DFT results

manganese monogermanide (MnGe) [P2$_1$3, no. 198] by PBE => atomic volume 13.5 Å³/atom